## bare m-HfO₂(001) surface, surface Hf atom (bonded to 4 O, and to 2 Cl of the adsorbate; 0.5 Å below the adsorbate-free surface's top heavy atom) beside intact adsorbed Cl2, adsorbed at a surface density of 0.95 × 10¹⁴ per cm²
PBEsol ΔSCF on r2SCAN+rVV10 geometries results
remark: its lab check passed, but had no case like this; the surface is metastable, as it has a lower form; partly dissociated, with a bond stretched by over 18%; its calibration, in a metal, may not carry over; at best metastable, as a reacted form is lower; a bond of the surface opens; less sure for a transition metal in a compound
Hf 4f7/2 core ionization energy (relative to the vacuum level of the surface with no adsorbate, calibrated using one experimental peak): 21.93 eV